Calculated properties

Q: What does LAK on r2SCAN geometries give for an O atom (bonded to 1 In and 2 Ga at 1.82 to 2.09 Å) in amorphous InGaZnO₄ quenched at 3 K/ps (non-defective cell, melt-quench realization 4) (remark: such values missed their lab check; a learned potential made the glass)?
A: The quadrupole coupling C_Q of ¹⁷O is 5.40 MHz.